Computed values

Zr2TcAl (P4/mmm, no. 123) by r²SCAN → net magnetic moment μ 0.0 μ_B/atom
Nb5CuSn3 (P6_3/mcm, no. 193) by r2SCAN+rVV10 → net magnetic moment μ 0.0 μ_B/atom
Ce2Rh6Be (Fm-3m, no. 225) by r²SCAN → net magnetic moment μ 0.0 μ_B/atom
HfS3 (P2_1/m, no. 11) by HSE06+D3 → net magnetic moment μ 0.0 μ_B/atom
Ca7Ag16MgTe16 (P-3m1, no. 164) by HSEsol → net magnetic moment μ 0.0 μ_B/atom
luzonite-type In0.25Ga0.75P by r²SCAN → net magnetic moment μ 0.0 μ_B/atom
Cu2HgO4 (P-1, no. 2) by r²SCAN → net magnetic moment μ 0.0 μ_B/atom
MgHg2Cd2Te5 (I-4m2, no. 119) by HSE06+D3 → net magnetic moment μ 0.0 μ_B/atom
CaZnSi (P6_3/mmc, no. 194) by r²SCAN → net magnetic moment μ 0.0 μ_B/atom
Li4Ni3Ti3Sb2O16 (Cm, no. 8) by r2SCAN+U → net magnetic moment μ 0.0 μ_B/atom
Ruddlesden-Popper Eu3Ti2O7 by r²SCAN (remark: the magnetic order is undecided) → net magnetic moment μ 1.7 μ_B/atom
Bi8CuAl7(BO3)16 (P1, no. 1) by r2SCAN0 (remark: the magnetic order is undecided) → net magnetic moment μ 0.0 μ_B/atom